Calculated properties

Ca3In12Sn (P4/mmm) was studied in DFT-PBEsol, where its near-Fermi-level density of states (DOS, window half-width ≈ 0.4 eV) equals 0.481 states/eV per atom. Rh2InSi (P4/mmm, #123) was studied in BEEF-vdW, where its near-Fermi-level density of states (DOS, window half-width ≈ 0.4 eV) equals 0.333 states/eV per atom. Within r2SCAN-L, SrIr5Zn7 (C2, #5) is found to have a near-Fermi-level density of states (DOS, window half-width ≈ 0.4 eV) of 0.558 states/eV per atom. Nb8Pt (Fmmm, #69) was studied in DFT-PBEsol, where its near-Fermi-level density of states (DOS, window half-width ≈ 0.4 eV) equals 0.882 states/eV per atom. A neutral vacancy on the Hf sublattice (V_Hf) (next to 6 C) in Hf3Zr3C4N2 (P-3m1, #164) (36-atom host supercell) was studied in HSEsol, where its near-Fermi-level density of states (DOS, window half-width ≈ 0.4 eV) equals 0.100 states/eV per atom. HfZr2N3 (P-6m2) was studied in DFT-r2SCAN, where its near-Fermi-level density of states (DOS, window half-width ≈ 0.4 eV) equals 0.236 states/eV per atom. Within DFT-r2SCAN, Nb4CoP (P4/mcc) is found to have a near-Fermi-level density of states (DOS, window half-width ≈ 0.4 eV) of 0.819 states/eV per atom. A neutral vacancy on the Te sublattice (V_Te) in Y2PTe (R-3m, #166) (28-atom host supercell) was studied in r2SCAN+SOC, where its near-Fermi-level density of states (DOS, window half-width ≈ 0.4 eV) equals 0.387 states/eV per atom. Within DFT-HSE06, a Ti substitutional on Y (Ti_Y) (site 2 of 2) in YSi3 (I4/mmm, #139) (25% Ti substitution) is found to have a near-Fermi-level density of states (DOS, window half-width ≈ 0.4 eV) of 0.367 states/eV per atom. Within r2SCAN-L, a neutral Mo antisite on the Ga site (Mo_Ga) in Mo6PtGa (Pm-3, #200) (32-atom host supercell) is found to have a near-Fermi-level density of states (DOS, window half-width ≈ 0.4 eV) of 0.733 states/eV per atom. Within N12, Mn2ZrCSi (Cmcm) is found to have a near-Fermi-level density of states (DOS, window half-width ≈ 0.4 eV) of 0.730 states/eV per atom, a spin polarisation in the vicinity of the Fermi level of -5.04 % and a highest spin moment of any atom of 0.926 μB. Sr6Ga9Al13Zn2 (C222, #21) (distant pair) was studied in DFT-r2SCAN, where its near-Fermi-level density of states (DOS, window half-width ≈ 0.4 eV) equals 0.223 states/eV per atom and its defect pairing energy (negative when pairing is favourable) equals 0.070 eV. Within BEEF-vdW, a Sb substitutional on Al (Sb_Al) (site 1 of 2) in D022 TiAl3 (on 1 of 27 sublattice sites) is found to have a near-Fermi-level density of states (DOS, window half-width ≈ 0.4 eV) of 0.405 states/eV per atom. Within DFT-r2SCAN, a Ti substitutional on Hf (Ti_Hf) in full-Heusler HfNi2Sn (on 1 of 8 sublattice sites) is found to have a near-Fermi-level density of states (DOS, window half-width ≈ 0.4 eV) of 0.503 states/eV per atom. Within WC, BaAuO2 (C2/m, #12) is found to have a near-Fermi-level density of states (DOS, window half-width ≈ 0.4 eV) of 1.035 states/eV per atom. Within DFT-r2SCAN, C substituting for N (next to 1 Al) in In3AlN3P (P3m1) (1 in 12) is found to have a near-Fermi-level density of states (DOS, window half-width ≈ 0.4 eV) of 0.069 states/eV per atom. CaLa3Se4 (Pm-3m, #221) was studied in HISS, where its near-Fermi-level density of states (DOS, window half-width ≈ 0.4 eV) equals 0.408 states/eV per atom. Within DFT-PBEsol, a La substitutional on Ta (La_Ta) in TaSi2 (P3_212, #153) (on 1 of 9 sublattice sites) is found to have a near-Fermi-level density of states (DOS, window half-width ≈ 0.4 eV) of 0.296 states/eV per atom. Within OFR2, a Sb substitutional on Nb (Sb_Nb) in NbAu2 (P6/mmm, #191) (25% Sb substitution) is found to have a near-Fermi-level density of states (DOS, window half-width ≈ 0.4 eV) of 0.512 states/eV per atom. Within rev-vdW-DF2, a Sn substitutional on Cu (Sn_Cu) in Pt7Cu (Fm-3m, #225) (on 1 of 4 sublattice sites) (remark: doubtful) is found to have a near-Fermi-level density of states (DOS, window half-width ≈ 0.4 eV) of 1.091 states/eV per atom. Within DFT-r2SCAN, a Ni substitutional on Ru (Ni_Ru) (next to 6 Ru and 8 Ti) in ScTi2Ru3 (P4/mmm, #123) (on 1 of 12 sublattice sites) is found to have a near-Fermi-level density of states (DOS, window half-width ≈ 0.4 eV) of 0.341 states/eV per atom. Within DFT-PBEsol, a neutral vacancy on the Ir sublattice (V_Ir) in IrPt6Pd (P4/mmm, #123) (32-atom host supercell) is found to have a near-Fermi-level density of states (DOS, window half-width ≈ 0.4 eV) of 1.418 states/eV per atom. Within DFT-HSE06, InAg (Pmma, #51) is found to have a near-Fermi-level density of states (DOS, window half-width ≈ 0.4 eV) of 0.247 states/eV per atom and a mixing energy relative to Ag and In in the P63/mmc structure of -36.22 meV per atom. An Au substitutional on Pt (Au_Pt) (next to 4 Co, 4 Ni and 4 Pt) in CoPt2Ni2 (I4mm, #107) (on 1 of 10 sublattice sites) was studied in DFT-PBEsol, where its near-Fermi-level density of states (DOS, window half-width ≈ 0.4 eV) equals 1.346 states/eV per atom, its spin polarisation in the vicinity of the Fermi level equals -46.57 %, its net μ_spin per cell equals 18.11 μB and its highest spin moment of any atom equals 1.855 μB. Within DFT-HSE06, Ca2Rh3Pt (R-3m, #166) is found to have a near-Fermi-level density of states (DOS, window half-width ≈ 0.4 eV) of 0.505 states/eV per atom. Within r2SCAN+rVV10, Mg substituting for Ag (next to 6 Al and 3 Y) in YAgAl (P31m) (1 in 9) is found to have a near-Fermi-level density of states (DOS, window half-width ≈ 0.4 eV) of 0.527 states/eV per atom. An In substitutional on Ag (In_Ag) in NbMo5PtAg (Pmm2, #25) (on 1 of 4 sublattice sites) was studied in r2SCAN+SOC, where its near-Fermi-level density of states (DOS, window half-width ≈ 0.4 eV) equals 0.932 states/eV per atom. RuSn2 (I4/mcm, #140) was studied in DFT (LDA), where its near-Fermi-level density of states (DOS, window half-width ≈ 0.4 eV) equals 0.657 states/eV per atom. Within DFT-HSE06, a B substitutional on C (B_C) (next to 3 Mo and 3 Zr) in Zr2TiMoC4 (R3m, #160) (on 1 of 16 sublattice sites) is found to have a near-Fermi-level density of states (DOS, window half-width ≈ 0.4 eV) of 0.178 states/eV per atom. A Pt substitutional on Pd (Pt_Pd) in VPd3 (P6_3/mmc, #194) (on 1 of 18 sublattice sites) was studied in DFT-r2SCAN, where its near-Fermi-level density of states (DOS, window half-width ≈ 0.4 eV) equals 0.742 states/eV per atom, its spin polarisation in the vicinity of the Fermi level equals 52.30 %, its net μ_spin per cell equals 7.494 μB and its highest spin moment of any atom equals 1.403 μB. Within DFT-r2SCAN, a neutral native Ca interstitial (Ca_i) in Ca3TlN (Pm-3m, #221) (40-atom host supercell) is found to have a near-Fermi-level density of states (DOS, window half-width ≈ 0.4 eV) of 0.611 states/eV per atom. Within DFT (LDA), a neutral Al vacancy (site 2 of 2) in CaAg6Al6 (C2/m) (26-atom cell) is found to have a near-Fermi-level density of states (DOS, window half-width ≈ 0.4 eV) of 0.314 states/eV per atom.